transition-state theory on optB88-vdW//r2SCAN+rVV10 gives MoCl5 adsorbed on a full inhibitor layer of bis(dimethylamino)dimethylsilane (bound by SiMe2(NMe2)2 + H* → SiC4H12N* + C2H7N; 1.7 per nm²), less one molecule per cell, on amorphous HfO2 surface with an OH density of 6.7 nm⁻² (1.19 nm² supercell, gas pressure 10 Pa) (remark: not checked against measurements; its electronic state is in doubt; one patch of a glass that a learned potential made; with estimated vibrations) a log10 of the equilibrium fractional coverage by the intact molecule, ignoring reactions (400 °C) of -7.6.